Calculated properties

crystal  symmetry  method  average distance d_avg from In to the 11 nearest atoms [Å]
CaTi2In2Ga2  Imm2  r2SCAN meta-GGA  3.012
MgIn2CuAl3Ge2  Amm2  r2SCAN meta-GGA  3.044